Q: What does HSE give for Al₂Li₂Si₃O₁₀ (space group P1̄)?
A: The calculated lowest direct bandgap is 7.29 eV.